2×1 reconstruction of Si(100) saturated with one H per dimer atom, compared against amorphous SiO2 carrying 4.1 OH per nm², initial uptake of SnCl4 with no inhibitor, precursor partial pressure 10 Pa by transition-state theory on rev-vdW-DF2//r2SCAN+rVV10 (no better than guessing on published processes) (remark: this method missed its lab check on sticking probabilities; first steps on ideal surfaces, not a film's selectivity; one patch of a glass that a learned potential made; the limits are for a further step that takes 1 s or no time; the slab has a lower form; this approach missed its lab check on selectivity; uptake on H-terminated Si may be too low; uptake on SiO2 may be too low) → lower limit on log10 of the uptake rate on H-terminated Si normalized to that on SiO2 at 250 °C -6.4, lower limit on log10 of the uptake rate on H-terminated Si normalized to that on SiO2 at 400 °C -5.2, lower limit on log10 of the uptake rate on H-terminated Si normalized to that on SiO2 at 550 °C -6.4, upper limit of the log10 uptake rate ratio, H-terminated Si vs. SiO2, at 250 °C -4.1, upper limit of the log10 uptake rate ratio, H-terminated Si vs. SiO2, at 400 °C -3.0, upper limit of the log10 uptake rate ratio, H-terminated Si vs. SiO2, at 550 °C -2.3